DFT results

compound & space group & system & theory & remark & result & experiment \\
\hline
RbZnAs & P4/nmm, no. 129 & with the lattice vectors of KZnAs & hybrid DFT (HSE06) & - & theoretical min. direct gap 0.666 eV & - \\
BaGa$_{2}$Se$_{2}$Te$_{2}$ & Cccm, no. 66 & - & hybrid DFT (HSE06) & - & ΔE$_{f}$ -1.09 eV atom⁻¹ & - \\
Ti6SeO5 & P-62m & +2% biaxial strain in the (10-10) plane & DFT (r2SCAN) & - & energy relative to the unstrained structure 11.52 meV/atom; average in-plane stress (tensile positive) 8.268 GPa & - \\
MgSiO3 post-perovskite & Cmcm & -1% uniaxial strain along [010] & PET-OMat-S+D3(BJ) (machine-learned potential) & - & lattice thermal conductivity (κ$_{xx}$ + κ$_{yy}$ + κ$_{zz}$)/3 at room temperature 18.75 W m-1 K-1; κ$_{l}$,avg (300 K, no isotope scattering) 19.10 W m-1 K-1 & unstrained MgSiO3 (enstatite, Pbca): thermal conductivity 4.34 W/(m K) (293 K) \\
YScCu & I4mm & - & DFT (PBEsol) & doubtful & electrical resistivity at 300 K 124.7 uOhm cm & - \\
Pt$_{2}$CuAl & Fm$\bar{3}$m, no. 225 & - & DFT-LDA & - & cell volume per atom 13.3 Å^3/atom & - \\
Be$_{5}$STe$_{4}$ & R3m, no. 160 & - & TASK & - & theoretical electronic band gap 2.75 eV & - \\
wurtzite MgTe & - & -1.5% biaxial strain parallel to (0001) & PBEsol on HSE06 bands+SOC & - & mean mobility of electrons over crystal directions at room temperature 439.8 cm²/Vs; μ$_{n}$ (∥ strain plane, avg., 300 K) 430.4 cm²/Vs; electron mobility μ$_{⊥}$ (perpendicular to the strained plane, T = 300 K) 458.8 cm²/Vs; 300 K hole mobility μ$_{p}$, avg. over crystal directions 50.36 cm²/Vs; 300 K average hole mobility in the plane of the applied strain 64.58 cm²/Vs; hole drift mobility perpendicular to the plane of strain (T = 300 K) 21.91 cm²/Vs & - \\
SrAlAgSn$_{2}$ & I$\bar{4}$m2, no. 119 & - & DFT (PBEsol) & - & lowest optical phonon frequency at Γ (imaginary shown as negative) -75.84 1/cm & - \\
In$_{2}$BP$_{3}$ & I$\bar{4}$m2, no. 119 & - & mBJ & - & hole effective mass m$_{h}$* harmonically averaged over directions 0.273 mₑ & - \\
PbSn$_{3}$Se$_{2}$S$_{2}$ & Cmmm, no. 65 & - & SOGGA11 & - & isotropic shear modulus μ (Hill approximation) 30.61 GPa; isotropic Young's modulus in the Voigt–Reuss–Hill (VRH) scheme 79.30 GPa; ω$_{max}$(Γ) of the simulation cell 217.0 1/cm; Poisson's ratio (Voigt–Reuss–Hill average) 0.296; polycrystalline P-wave velocity 4.029 km/s; speed of sound (shear waves, polycrystal) 2.171 km/s & - \\
K$_{2}$PbGeBr$_{6}$ & R3, no. 146 & at a pressure of 1.5 GPa & hybrid DFT (HSE06) & - & lowest optical phonon frequency at Γ (imaginary shown as negative) 30.31 1/cm & - \\
Ba4SiGe & R-3m & - & DFT (PBEsol) & - & ΔE$_{f}$ -0.39 eV atom⁻¹ & - \\
Ti$_{5}$CuAl$_{4}$ & P4/mmm, no. 123 & - & N12 & - & theoretical electronic band gap 0.00 eV & - \\
Cu6SnWSe4S4 & Imm2 & +2.4% biaxial strain in the (010) plane & PET-OMat-S (machine-learned potential) & - & energy relative to the unstrained structure 6.631 meV/atom; average in-plane stress (tensile positive) 2.023 GPa & - \\
MgSe & I$\bar{4}$m2, no. 119 & - & DFT-LDA & - & theoretical electronic band gap 2.32 eV & MgSe (zincblende, F-43m): band gap 4.0 eV \\